Calculated properties

| Formula | Space group | Functional | Electronic heat capacity coefficient γ_el (r2SCAN functional) [mJ/(mol K²)] |
|---|---|---|---|
| rhombohedral TbScSe₂ | R-3m, #166 | r²SCAN with the coupling to phonons | 9.30 |
| rhombohedral V₂B₂C | R-3m, #166 | r²SCAN with the coupling to phonons | 13.29 |
| tetragonal NdZn₂Al₂ | I4/mmm, #139 | r²SCAN with the coupling to phonons | 4.16 |
| trigonal YSc₂Se₃ | P-3m1, #164 | r²SCAN with the coupling to phonons | 17.28 |
| orthorhombic HoRuB₂ | Pnma, #62 | r²SCAN with the coupling to phonons | 14.14 |
| rhombohedral ZrNb₈ | R-3, #148 | r²SCAN with the coupling to phonons | 104.36 |
| rhombohedral Ti₄SiC₃ | R-3m, #166 | r²SCAN with the coupling to phonons | 3.98 |